Computed values

At the r²SCAN level, Cs2O6P2Sr (R-3m) shows an in-plane (ab) electron effective mass of 0.60 mₑ and an electron mass parallel to the c-axis of 0.55 mₑ.

At the r²SCAN level, MnN2Na2 (Ibam) shows an electron mass parallel to the c-axis of 0.66 mₑ, an electron effective mass along a of 4.2 mₑ and an electron effective mass along b of 6.9 mₑ.

According to r²SCAN, Li2NaO4Ta (I-42m) has an in-plane (ab) electron effective mass of 0.64 mₑ and an electron mass parallel to the c-axis of 1.7 mₑ.

At the r²SCAN+rVV10 level, Br6CdTe (C2/m) shows a conduction-band effective mass 17° off the bc-plane normal of 1.0 mₑ, a me* at 17° from c of 1.2 mₑ and an electron effective mass along b of 3.6 mₑ.

At the r²SCAN level, BCaO4Pr (Pnma) shows an electron effective mass along b of 0.43 mₑ, an electron mass parallel to the c-axis of 0.73 mₑ and an electron effective mass along a of 0.91 mₑ.

At the r²SCAN+U level, CsFeF3 (Cmmm) shows an electron effective mass along a of 14 mₑ.

According to r²SCAN+U, Co3Cr3Mn2O16 (Cm) has an electron effective mass along b of 2.7 mₑ, a conduction-band effective mass at 3° from the normal to the (001) plane of 2.8 mₑ and an effective electron mass at 3° to the a direction of 4.8 mₑ.

At the r²SCAN level, In2Na2O6Pd (C2/m) shows an effective mass of electrons in the [101] direction of 2.3 mₑ, an electron effective mass along b of 3.5 mₑ and a me* (2° from [10−1]) of 11 mₑ.

At the r²SCAN+rVV10 level, C7H10F6O4 (C2/c) shows a conduction-band effective mass at 3° from the normal to the (001) plane of 0.80 mₑ, an electron effective mass along b of 1.9 mₑ and an effective electron mass at 3° to the a direction of 3.5 mₑ.

According to r²SCAN+rVV10, Cl4FrSb (C2/m) has an electron effective mass along b of 0.78 mₑ, a conduction-band effective mass at 20° from the normal to the (001) plane of 2.4 mₑ and an effective electron mass at 20° to the a direction of 11 mₑ.

According to r²SCAN+rVV10, C18H18SiSn (P-1) has a me* (5° from [111]) of 2.1 mₑ, a me* (23° from [11−1]) of 3.7 mₑ and a me* (13° from [1−10]) of 3.9 mₑ.

According to r²SCAN+U+rVV10, Sn2VI6 (C2/m) has an electron effective mass along b of 0.67 mₑ, a me* (14° from [101]) of 1.2 mₑ and a me* (11° from [10−1]) of 4.3 mₑ.